DFT results

Q: What does r2SCAN+U give for ZnNiPdF6 in P-31c?
A: The magnitude of C_Q(Ni) is 0.149 MHz, the frequency of the uppermost Ni NQR line is 0.075 MHz, the V_zz at the F nucleus is -9.47 ×10²¹ V/m² and the asymmetry parameter η of the F EFG tensor is 0.72.

Task: estimate the DFT (r2SCAN) result for DyCu4Al8 in I4/mmm.
Answer: stiffness coefficient c11 210 GPa, stiffness coefficient c12 72.4 GPa, stiffness coefficient c13 62.5 GPa, stiffness coefficient c33 217 GPa, stiffness coefficient c44 69.0 GPa and stiffness coefficient c66 83.1 GPa